DFT results

Crystal; Symmetry; System; Method; Average volume per atom [Å3/atom]
MnFe4Pd2Ni3; No. 99; -; GGA-PBE; 12.6
AuInSn2; No. 164; -; PET-OMat-S (machine-learned potential); 28.5
NaH2OCl; No. 63; -; PET-OMat-S (machine-learned potential); 14.5
Gd2AuSn4; P-4m2; -; SevenNet-0 (machine-learned potential); 26.9
TaSiC2; No. 156; -; PET-OMat-S (machine-learned potential); 12.4
GeSi3C3Sn; No. 156; -1.2% biaxial strain in the (11-20) plane; LDA; 13.3
FePtNi6; No. 123; -; GGA-PBE; 11.7
AgIn2S4; I4/mmm; -; PET-OMat-S (machine-learned potential); 23.6
Hg6SeS2Te3; No. 157; -; PET-OMat-S (machine-learned potential); 32.5
InGa3P4; P3m1; -; GFN1-xTB (tight binding); 23.2
ordered W0.5Mo0.5; No. 11; -; GGA-PBEsol; 15.5
Cs2NaAlH6; No. 225; -; GGA-PBE; 16.3